First-principles data

Crystal, Space group, Method, Splitting of the top two valence bands [eV]
BiXeF9, P-1, r²SCAN+rVV10, 0.01
rhombohedral AgTaO3, R3c, r2SCAN meta-GGA, 0.00
Ca8As5Br, I-4, r²SCAN+rVV10, 0.00
C8H14O4, P2_1/c, r²SCAN+rVV10, 0.00